Simulation summary

[DFT (PBEsol)] gold at the [1-10] tilt Σ3 (111) symmetric coincidence-site-lattice grain boundary in BCC Mo, one impurity atom per 0.69 nm² (remark: only its sign in r2SCAN was checked against measurements): Rice-Wang ΔW_sep per solute, no solute migration to a better surface site after cleavage (< 0 embrittling) = -0.46 eV